Computed values

crystal; case; method; remark; result
NH3* → NH2* + H* on Ru(0001) precovered with 6.9 CH3/nm²; in-plane cell area 1.02 nm²; r2SCAN+rVV10//rev-vdW-DF2; not checked against measurements; reaction energy (each species adsorbed separately) 0.17 eV
amorphous-phase GeSe2; reaction Ge-Se + H2O → Ge-OH + H-Se of one molecule with one Ge-Se bond, single typical site: bond length 2.4 Å, Ge under attack with 4 Se neighbors, departing Se with 2 Ge neighbors and a bond angle of 101°; PBE0-D3(BJ) on r2SCAN+rVV10 geometries; "the same calculation in r2SCAN+rVV10 missed its lab check on reaction energies; a learned potential made the glass"; reaction energy (from the free gas and the empty glass, negative if favourable) 0.60 eV
reaction Co(Me-amd)2* + O* → Co(Me-amd)* + CH3NC(CH3)(O)NCH3* on Co(0001); Me-amd: N,N'-dimethylacetamidinate; RPBE//rev-vdW-DF2; this method puts whole depositions too far uphill; reaction energy (each species adsorbed separately) 0.88 eV
HCHO* → CH2* + O* on Mo(110) precovered with 4.5 N(CH3)2/nm²; in-plane cell area 1.12 nm²; RPBE//rev-vdW-DF2; "not checked against measurements; the layer rearranges into a higher form than its reference, and a lower one may exist"; reaction energy (each species adsorbed separately) -1.45 eV
bare In0.5Ga0.5As(110) surface; "etch step (*As)2(*AsBr)InBr → the surface without it + InBr(g) (InBr leaving; once the site has reacted with 1 Br2), surface area of 1.46 nm² per cell"; r2SCAN+rVV10; "not checked against measurements; the alloy is an ordered stand-in"; "reaction energy (to the separated products) 2.74 eV; desorption energy of the gaseous product 1.27 eV"
RuAl(110), terrace coverage 1.0 F/nm²; etch step *Ru + *F → RuF(g) (the Ru is an adatom, and takes F from the terrace), surface area of 1.00 nm² per cell; RPBE//r2SCAN+rVV10; "not checked against measurements; its electronic state is in doubt; r2SCAN+rVV10's magnetism here may be an artefact"; reaction energy (to the adsorbed products, before desorption) -0.54 eV
fluorinated bixbyite In2O3(111) with 3.4 F/nm²; ligand transfer F* + SiCl3(CH3) → Cl* + SiFCl2(CH3), which hands Cl to a top In atom (originally bonded to 3 O and 3 F), surface area of 1.78 nm² per cell; ωB97M-V//r2SCAN+rVV10; not checked against measurements; "reaction energy (from the separated reactants to the separated products) -0.93 eV; reaction energy (from the separated reactants to the adsorbed products, before desorption) -1.60 eV; desorption energy of the gaseous product 0.67 eV"
unpassivated Ir(111) surface; reaction Ru(EtCp)2 → C14H17Ru* + H* (dissociative adsorption), A = 1.02 nm² per surface cell; rev-vdW-DF2//r2SCAN+rVV10; "not checked against measurements; the product has a lower form"; reaction energy (from the separated reactants to the product, at the best site found) -0.83 eV
otherwise clean Ge(001)-2×1; "reaction SiH2Cl* → SiHCl* + H* (decomposition of an adsorbed fragment; the group's H moves to a surface Ge atom that is bonded to its site, and its Si atom bonds to a surface Ge atom that is bonded to its site) at neighbouring atoms of two dimers in one row (Ge-SiH2Cl and Ge-Cl), 2.56 nm² cell"; rev-vdW-DF2//r2SCAN+rVV10; "not checked against measurements; the reference surface relaxed to a lower form"; reaction energy (to the product, at the best site found) 0.04 eV
Si0.5Ge0.5(100)(2×1) with one Cl per dimer atom; etch step (*Ge)2(*SiCl)GeCl → the surface without it + GeCl2(g) (GeCl2 leaving, with its neighbour's Cl), site Ge initially bonded to Cl (2.16 Å), Ge (2.44 Å), Ge (2.45 Å) and Si (2.47 Å), 1.22 nm² cell; RPBE//r2SCAN+rVV10; "r2SCAN+rVV10 missed its lab check on desorption; for the first to leave a perfect terrace; one random arrangement of the alloy"; reaction energy (to the separated products) 2.92 eV
the reaction acac* + H2O* → Hacac* + OH* on Rh(100); Hacac: acetylacetone (enol), acac: acetylacetonate; optB88-vdW//rev-vdW-DF2; not checked against measurements; reaction energy (each species adsorbed separately) -0.33 eV
dissociation step *CCHCHCHCO → *CHCHCHC + *CO on the (111) facet of Pt; -; rev-vdW-DF2; not checked against measurements; reaction energy (each species adsorbed separately) -0.48 eV
amorphous Si28B6P4O75 (BPSG, 3 B : 2 P : 14 Si); reaction P-O + H2S → P-SH + H-O of one molecule with one P-O bond, mean value for 3 representative bonds; r2SCAN+rVV10; "this method missed its lab check on reaction energies; the glass is a bond-switching model"; reaction energy (from the free gas and the empty glass, negative if favourable) 0.62 eV
hydroxylated hexagonal La2O3(0001) surface with 10.0 OH/nm²; "reaction O-H* + O-Zr(C5H5)(NMe2)2* → (O)2Zr(C5H5)(NMe2)* + HNMe2 (later ligand exchange; following O-H* + ZrCp(NMe2)3 → O-Zr(C5H5)(NMe2)2* + HNMe2; the grafted Zr is bonded to one O and one OH of the surface), A = 1.20 nm² per surface cell"; HSE06-D3(BJ)//r2SCAN+rVV10; not checked against measurements; reaction energy (to the separated products, at the best site found) -0.07 eV
amorphous-phase Al3O3N; reaction Al-O + NH3 → Al-NH2 + H-O of one molecule with one Al-O bond, mean value for 3 representative bonds; r2SCAN+rVV10; "this method missed its lab check on reaction energies; a learned potential made the glass; the search is unsure in glasses with a metal; at some sites the attacked bond doesn't fully break; at some sites it includes a lasting rearrangement of the glass"; reaction energy (from the free gas and the empty glass, negative if favourable) 2.31 eV
the reaction CH3CH(CH3)NH2* → CH3CH(CH3)NH* + H* on Ni/Si-terminated NiSi(010) (axes b < a < c); -; optB88-vdW//rev-vdW-DF2; not checked against measurements; reaction energy (each species adsorbed separately) -0.35 eV
reaction of adsorbed MoOCl4 with adsorbed SiI3 to adsorbed MoOCl3 and adsorbed SiClI3 on Si-terminated hexagonal MoSi2(10-11); -; r2SCAN+rVV10//rev-vdW-DF2; "this method puts whole depositions too far uphill; the surface itself rearranges; an adsorbate has partly split"; reaction energy (each species adsorbed separately) 0.92 eV
fragmentation SiBr3N(CH3)2(a) → N(CH3)2(a) + SiBr3(a) on (210)-oriented HfSi with silicon termination (axis convention b < c < a); -; RPBE//rev-vdW-DF2; not checked against measurements; reaction energy (each species adsorbed separately) -1.30 eV
reaction TiCpNCl3* → TiCpCl3* + N* on N/Ti-terminated TiN(100); -; rev-vdW-DF2; "this method puts whole depositions too far uphill; an adsorbed state has a lower form, perhaps behind a barrier"; reaction energy (each species adsorbed separately) 2.40 eV
the reaction AlFI* → AlF* + I* on Al-terminated NiAl(100); -; optB88-vdW//rev-vdW-DF2; this method puts whole depositions too far uphill; reaction energy (each species adsorbed separately) -0.62 eV
the reaction SiF2I2* → SiF2I* + I* on Co/Si-terminated CoSi2(110); -; optB88-vdW//rev-vdW-DF2; not checked against measurements; reaction energy (each species adsorbed separately) -1.41 eV
(110) surface of silicon with every outermost atom terminated by a single hydrogen atom; "etch step (*Si)SiH3 + *Si-H → *Si-*Si + SiH4(g) (SiH4 leaving, with a neighbour's H; once the site has reacted with 2 H2), simulation cell of 1.25 nm²"; RPBE//r2SCAN+rVV10; "not checked against measurements; may include the relief of strain in an etched pit"; reaction energy (to the adsorbed products, before desorption) -0.63 eV
a-SiO2 after densification; reaction Si-O + H2 → Si-H + H-O of one molecule with one Si-O bond, one site picked for a low-lying product, d(Si–O) = 1.65 Å, ∠Si–O–Si = 124°, attacked Si bound to 4 O, leaving O to 2 Si; r2SCAN on r2SCAN+rVV10 geometries; "the same calculation in r2SCAN+rVV10 missed its lab check on reaction energies; the glass is a bond-switching model"; reaction energy (from the free gas and the empty glass, negative if favourable) 0.40 eV
reaction Mo(C6H6)* → Mo* + C6H6* on Si-terminated Mo5Si3(110); -; optB88-vdW//rev-vdW-DF2; this method puts whole depositions too far uphill; reaction energy (each species adsorbed separately) 2.47 eV